With r2SCAN+rVV10, we obtain for P-3m1 PtSe2(0001) on Fm-3m K2S(111) a minimum distance across the interface d_min of 3.22 Å and an interfacial dipole energy of 1.71 eV.
Calculations on Fm-3m ScSe(100) on C2/c Ba2ZnO3(001) with r2SCAN+rVV10 (remark: this method failed a lab check: work of separation) yield an ideal work of separation of 0.917 J/m².
Calculations on a Pnma P2O5(100)/I4/mmm Sr4P2O(001) stack with r2SCAN+rVV10 yield an ideal work of separation of 0.282 J/m², a minimum distance across the interface d_min of 2.52 Å and an interfacial dipole energy of 0.401 eV.
With r2SCAN+rVV10 with HSE06 band edges, we obtain for a Fm-3m LaH2(111) contact on P4_12_12 TeO2(110) (remark: this method failed a lab check: a barrier's change between two metals on one substrate) an n-type barrier height of 0.976 eV and a p-type barrier height of 3.15 eV.
Calculations on Pnma Co2Si(001) on I-42d SiO2(100) with r2SCAN+rVV10 with HSE06 band edges (remark: this method failed a lab check: a barrier's change between two metals on one substrate) yield an n-type barrier height of 3.36 eV and a p-type barrier height of 4.47 eV.
With r2SCAN+rVV10, we obtain for a Fm-3m MgO(100)/Pm-3m RbGeI3(100) stack an ideal work of separation of 0.270 J/m², a minimum distance across the interface d_min of 2.11 Å and an interfacial dipole energy of -2.21 eV.
Calculations on a Pm-3m TmTl(111)/P-3m1 ThCu2P2(0001) stack with r2SCAN+rVV10 (remark: this method failed a lab check: work of separation) yield an ideal work of separation of 1.79 J/m².
Calculations on Pm-3m MgPd(110) on P63/mmc BN(0001) with r2SCAN+rVV10 (remark: this method failed a lab check: work of separation) yield an ideal work of separation of 0.369 J/m².
With r2SCAN+rVV10, we obtain for a Fm-3m Pt(111)/Pnma ThSe2(001) stack, lattice match 2 a minimum distance across the interface d_min of 2.39 Å and an interfacial dipole energy of 1.12 eV.
With r2SCAN+rVV10 with HSE06 band edges, we obtain for the Fm-3m MgO(100)/Pm-3m Ca3BiN(100) interface a ΔE_v (MgO relative to Ca3BiN) of -4.57 eV and a ΔE_c (MgO relative to Ca3BiN) of 1.41 eV.
With r2SCAN+rVV10 with HSE06 band edges, we obtain for P-3m1 SnS2(0001) on P63mc MgTe(10-10) a ΔE_v (SnS2 relative to MgTe) of -1.43 eV and a ΔE_c (SnS2 relative to MgTe) of -2.26 eV.
Calculations on P63/mmc Mg(0001) on Fm-3m Na2Se(111) with r2SCAN+rVV10 yield a minimum distance across the interface d_min of 2.71 Å and an interfacial dipole energy of 1.26 eV.